{"formula": "freestanding (100)-oriented monoclinic Hf0.5Zr0.5O2 (P21/c) thin film with a thickness of 6 cation layers", "case": "Hf and Zr in alternate planes, with 3 H2O taken up on each face per 27 Å² cell", "xc": "one-shot HSE06 on r2SCAN+rVV10 orbitals and geometries", "remark": "this method missed its lab check; some molecules are loosely bound and turn easily; sensitive to the arrangement of H; the k-mesh can miss a band edge", "ionisation potential from the bulk valence band maximum averaged over the two faces [eV]": 7.25}
{"formula": "slab model of the orthorhombic Pca21 ZrO2 (011) surface (free-standing, 8 cation layers)", "case": "polar axis c, with 1 × (OH⁻ added on the positive face and H⁺ added on the negative face) per 38 Å² cell", "xc": "r2SCAN+rVV10", "remark": "not checked against measurements; sensitive to the arrangement of H; the k-mesh can miss a band edge", "ionization potential of the positively poled surface [eV]": 6.92, "IE of the P⁻ face [eV]": 5.78, "electron affinity χ of the positively poled surface [eV]": 3.10, "electron affinity of the negative polar surface [eV]": 1.96, "calculated E_g (counting any surface states) [eV]": 3.8}